Simulation summary

Ba8In8O19 (space group Cm), interstitial H | DFT-HSE06 | (−1/+1) transition level above the valence band: 1.98 eV | (−1/+1) transition level below the conduction band: 0.53 eV
cobalt triphosphide skutterudite, (100) face, outermost layer P, subsurface P and Co and, on the other side, outermost layer P, subsurface Co | DFT-r2SCAN | average surface formation energy: 1.49 J/m^2 | tensile surface stress averaged over both faces and all in-plane directions: -1.1 N/m
Zr3In (space group Pm-3m), (100) surface, ending in ZrIn over 2 Zr and, on the other side, ending in 2 Zr over ZrIn | DFT-r2SCAN | average surface formation energy: 1.71 J/m^2 | tensile surface stress averaged over both faces and all in-plane directions: 2.2 N/m
polar orthorhombic zirconia, Al substitutional on Zr (Al_Zr) | r2SCAN with HSE06 band edges (remark: further charges may be stable) | ZPL of the conduction-band-to-defect transition (initial charge state 0): 4.36 eV | E_rel (e⁻ capture at q = 0): 1.28 eV | average phonon energy for electron capture in charge state 0: 56 meV | lower-bound Huang-Rhys factor for capture of an electron by the defect with charge 0: 22.9 | classical nonradiative multiphonon (NMP) barrier for electron capture in charge state 0: 1.85 eV | emission maximum assuming radiative electron capture by a center of charge 0: 3.08 eV